Calculated properties

crystal, space group, case, method, remark, result
B1-phase AlN with Fe occupying 4.17% of cation sites, -, "cell and ions relaxed to zero stress, single Al46Fe2N48 SQS cell", HSE06 on r2SCAN+rVV10 geometries, not checked against measurements, "valence band offset relative to the wurtzite phase (anion-aligned) 0.78 eV; CBO with respect to the wurtzite phase (anion-aligned, positive if higher than in wurtzite) -0.44 eV"
HfZrO4, Pc, "La on Hf's site next to Sc on Hf's site, polar orthorhombic phase, Hf and Zr in alternate (001) planes, charge -1, spin 1/2, about C1 symmetry, nucleus: O with 2 Hf at 2.05 to 2.15 Å and 1 Zr at 2.15 Å, 4.55 Å from the atom with the most spin", HSE06, this charge is never the stable one, site-projected net spin of p character (PAW sphere) 0.021 electrons
In(CH3O)2(CH3) + CH3OH → In(CH3O)3 + CH4 (gas-phase protonolysis), -, -, ωB97X-D3(BJ), -, "singlet TS entropy relative to isolated reactants (T = 298 K, p = 1 bar) -159.5 J/(mol K); ΔE_ZPE (singlet TS minus separated reactants) -8.6 kJ/mol"
a-SiO2 on a-InGaZnO4 (model 2), -, Ga atom (bonded to 3 O at 1.82 to 1.89 Å and 1 N at 1.91 Å; bonded to the added N; 4.1 Å into the amorphous InGaZnO4 from the interface) at an O vacancy with added N (charge -1; 2.2 Å into the amorphous InGaZnO4 from the interface) in a stack, HSE06, one small model of the interface; includes a wider rearrangement of the stack, IAO partial charge on Ga in the ground state 1.00 e
amorphous oxide of In and Ga in the atomic ratio 2:1, -, "O atom (bonded to 2 In and 1 Ga; 2.65 Å from the defect) at an O vacancy holding one H (charge -1; as H on metal; the missing O was bonded to 2 In and 2 Ga; nearest metals In at 1.6 Å, In at 2.0 Å, Ga at 2.2 Å, Ga at 3.0 Å and Ga at 3.3 Å)", HSE06 on r2SCAN geometries, "such values missed their lab check; a learned potential made the glass; it may ionize in a larger cell; metals trap two of the electrons, and in HSE06 such forms are almost never as stable as charge +1; includes a lasting rearrangement of the glass", ¹⁷O quadrupolar coupling constant C_Q 3.17 MHz
amorphous In-Ga-Zn-O (In:Ga:Zn = 10:1:1), -, "In atom (bonded to 5 O; 3.38 Å from the defect) at interstitial H (charge +1; as a hydroxyl; nearest metals In at 2.6 Å, Ga at 2.7 Å, In at 2.7 Å, In at 3.3 Å and In at 3.4 Å)", HSE06 on r2SCAN geometries, "such values missed their lab check, which had only other elements; a learned potential made the glass; includes a lasting rearrangement of the glass", C_Q (e²qQ/h) of ¹¹⁵In 201 MHz
reaction Al(N(CH3)2)Cl2* → AlCl2* + N(CH3)2* on Al/Cu-terminated θ-CuAl2(101), -, -, harmonic transition-state theory on r2SCAN+rVV10//rev-vdW-DF2, the same calculation in rev-vdW-DF2 missed its lab check on barriers, "base-10 logarithm of the forward reaction rate constant in s⁻¹ at 200 °C 6.8; base-10 logarithm of the forward reaction rate constant in s⁻¹ at 300 °C 7.9; base-10 logarithm of the forward reaction rate constant in s⁻¹ at 400 °C 8.7; log10(k_rev/s⁻¹) at 300 °C, per site at unit coverages 11.3; log10 of the reaction probability per gas-surface collision at 300 °C 0.0"
diffusive transport of tungsten along the Σ3[1-10](111) symmetric tilt GB in rhodium (fcc), -, -, RPBE, the same calculation in r2SCAN missed its lab check, "Q along [1-10] (formation + migration) 3.47 eV; Q along [11-2] (formation + migration) 3.47 eV; minimum activation energy over directions, referenced to bulk diffusion -0.43 eV; Q_gb,min − Q_bulk + E_seg -0.49 eV"
otherwise clean (001) surface of GaAs in the β2(2×4) structure, -, "reaction AsH3(g) + CH3* → AsH2* + CH4(g) (exchange with a surface group; the molecule's H atom bonds to the surface group's C atom, and the rest of the molecule stays on the surface) at a surface Ga atom at the trench's edge, neighbouring As atom carrying H, lateral cell area 2.55 nm²", transition-state theory on ωB97M-V//r2SCAN+rVV10, not checked against measurements, "base-10 logarithm of the per-site rate (s⁻¹, per free site) of barrier crossing from the gas at 1 Torr and 400 °C -4.3; base-10 logarithm of the per-site rate (s⁻¹, per free site) of barrier crossing from the gas at 1 Torr and 550 °C -3.1; base-10 logarithm of the per-site rate (s⁻¹, per free site) of barrier crossing from the gas at 1 Torr and 700 °C -2.2; log k (base 10, s⁻¹) referenced to the adsorbed state, T = 400 °C 1.6; log k (base 10, s⁻¹) referenced to the adsorbed state, T = 550 °C 3.5; log k (base 10, s⁻¹) referenced to the adsorbed state, T = 700 °C 4.8"
the third transition state in the aqueous cleavage of the Si-Si bond of SiH(SiH3)2-SiH3 (a cluster model of silicon) by OH⁻, -, "no further explicit waters, etchant at 1 mol/L, associative path; at this point: H transfer", B3LYP-D4/C-PCM, -, silicon–silicon separation along the bond to the leaving group 4.008 Å; absolute value of the imaginary frequency 1155 1/cm
SiH3SiHSiH3 adsorbed on Si-terminated Mo3Si(110) precovered with 7.4 Br per nm², -, 1.35 nm² cell, RPBE//rev-vdW-DF2, "the same calculation in rev-vdW-DF2 missed its lab check on clean surfaces; the layer rearranges into a higher form than its reference, and a lower one may exist; an adsorbate has partly split", "E_ads − E_ads(clean surface), positive if weaker 3.43 eV"
gaseous hfac, -, name: the neutral radical of the hexafluoroacetylacetonato ligand, binary-encounter-Bethe (BEB) theory on G0W0 levels//ωB97X-D3(BJ), this method missed its lab check, maximum of the total ionization cross section σ_ion(E) for electron collisions 17.4 Å²